{"compound": "a 2-atom Fe cluster on β-Si3N4(10-10) with 4.5 NH2 and 4.5 NH per nm²", "system": "unreacted with the surface", "method": "PBEsol", "remark": "the same calculation in r2SCAN+rVV10 missed its lab check; may include a change of the surface itself; an atom lies within the surface; the flat form isn't level", "energy difference between heaped or upright and flat-lying structures (former minus latter) [eV]": 0.07}
{"compound": "Co2 supported on trimethylsilylated α-cristobalite SiO2(101) with OSiMe3 and OH surface densities of 2.4 and 2.4 nm⁻², respectively", "system": "without surface reaction", "method": "rev-vdW-DF2", "remark": "the same calculation in r2SCAN+rVV10 missed its lab check; an atom lies within the surface; may include a change of the surface itself; rests on an intact structure that is metastable against reacting with the surface", "energy difference between heaped or upright and flat-lying structures (former minus latter) [eV]": 0.01}